First-principles data

[DFT-r2SCAN] GaAs (gallium monoarsenide) in #216, under a constant hydrostatic tension of 2 GPa, in tension along [111], other stresses relaxed, stress and strain counted from the hydrostatic state: d(Ga–As) of the most stretched bond at tensile strain ε = 12.5% = 2.778 Å, d(Ga–As) of the most stretched bond at tensile strain ε = 13.8% = 2.827 Å, d(Ga–As) of the most stretched bond at tensile strain ε = 15% = 2.876 Å, d(Ga–As) of the most stretched bond at tensile strain ε = 17.5% = 2.999 Å